Co impurity at the Σ9 (114)[1-10] symmetric tilt grain boundary in face-centered cubic Ir (substituting for Ir 0.5 Å from the boundary plane, one solute atom per 1.25 nm²) was studied in r2SCAN (remark: this method missed its lab check), where its dopant or impurity segregation energy, bulk Ir substitutional site as zero (negative if trapped) equals -0.20 eV.